Task: estimate the MACE-MPA-0 (machine-learned potential) result for CsRb3OBr2 (Immm).
Answer: G_H 6.77 GPa, VRH Young's modulus 17.40 GPa, max. Γ phonon freq. (computed cell) 250.2 1/cm, Hill-averaged Poisson ratio 0.284, polycrystalline longitudinal sound velocity 2.574 km/s and isotropic aggregate V_S 1.413 km/s

Q: What does DFT-LDA give for Sb incorporated on the vanadium sublattice (site 1 of 2) in TaWV2S8 (Pmm2) (substitution level 1/4)?
A: The electronic density of states near the Fermi level (within about 0.4 eV) is 0.540 states/eV per atom and the highest spin magnetic moment among all atomic sites is 0.000 μ_B.

Q: What does HSE give for O incorporated on the S sublattice (next to 1 In, 1 Mg and 2 Sc) in MgScInS4 (Imma) (substitution level 1/16)?
A: The calculated widest gap in the density of states around E_F is 1.712 eV and the calculated E_LUMO − E_HOMO is 1.712 eV.

Q: What does SG4 give for a (110) thin film of Mg3Zn2In (ca. 9 Å thick, in the ordered crystal's own setting, outermost Mg sites occupied by Ca)?
A: The electronic density of states near the Fermi level (within about 0.2 eV) is 0.426 states/eV per atom.